DFT results

RPBE//rev-vdW-DF2 run on the reaction AlH(CH3)* → AlH* + CH3* on Al-terminated Al3Ta(110) (remark: this method puts whole depositions too far uphill) finished: reaction energy (each species adsorbed separately) = 0.72 eV
r2SCAN+rVV10//rev-vdW-DF2 run on elementary step SiHCH3* → CH3* + SiH* over the Si termination of C49-TiSi2(021) indexed with a < c < b (remark: not checked against measurements) finished: reaction energy (each species adsorbed separately) = -0.45 eV
RPBE//rev-vdW-DF2 run on OC(O)C(O)CC(O)O* dissociation to OC(O)CC(O)CO* + O* at the (111) surface of copper (remark: not checked against measurements) finished: reaction energy (each species adsorbed separately) = 0.66 eV
optB88-vdW//rev-vdW-DF2 run on the reaction Ru(CO)* → Ru* + CO* on Ru(10-15) (remark: this method puts whole depositions too far uphill) finished: reaction energy (each species adsorbed separately) = -0.01 eV
rev-vdW-DF2//r2SCAN+rVV10 run on clean (100)-oriented TiN surface, reaction [C2H5O]* + MoF6 → F* + [C2H5O]MoF5 at a full inhibitor layer of ethanol (bound by EtOH → C2H5O* + ½ H2; 6.7 per nm²), in-plane cell area 1.78 nm² (remark: not checked against measurements; other bonds change too) finished: reaction energy (from the separated reactants to the adsorbed products) = -0.71 eV, reaction energy (from the separated reactants to the separated products) = -0.21 eV
r2SCAN+rVV10 run on bare W(110), reaction Mo(MeCp)(CO)2(NO) → O* + C8H7MoNO2* (Mo(MeCp)(CO)2(NO) = dicarbonyl(methylcyclopentadienyl)(nitrosyl)molybdenum) at a full inhibitor layer of bis(dimethylamino)dimethylsilane (bound by SiMe2(NMe2)2 → SiC4H12N* + C2H6N*; 1.3 per nm²), 1.48 nm² cell (remark: not checked against measurements; a spectator ligand has slipped on or left its metal; the inhibitors move aside, over an unknown barrier) finished: reaction energy (from the separated reactants to the adsorbed products) = -3.94 eV
ωB97M-V//r2SCAN+rVV10 run on amorphous Al2O3 with 7.2×10¹⁴ OH/cm², reaction O-H* + MoCp2H2 → O-MoH2(C5H5)* + CpH (MoCp2H2 = bis(cyclopentadienyl)dihydridomolybdenum) at a full inhibitor layer of acetic acid (bound by AcOH + OH* → C2H3O2* + H2O; 5.4 per nm²), less one molecule per cell,, in-plane cell area 1.11 nm² (remark: not checked against measurements; one patch of a glass that a learned potential made; the reference layer relaxed to a lower form; the separated products may be too high; the slab has a lower form) finished: reaction energy (from the separated reactants to the separated products) = 1.44 eV
RPBE//r2SCAN+rVV10 run on H-terminated Si(110) except at the reaction site, reaction GeH3* → GeH* + H2(g) (elimination from an adsorbed fragment; the group's H leaves with one of its own H atoms) at two bonded surface atoms (Ge-GeH3 and Ge-H), in-plane supercell area 1.25 nm² (remark: not checked against measurements; the surface rearranged as it relaxed) finished: reaction energy (to the separated products) = 1.12 eV, reaction energy (to the adsorbed products, before desorption) = 1.20 eV, desorption energy of the gaseous product = -0.07 eV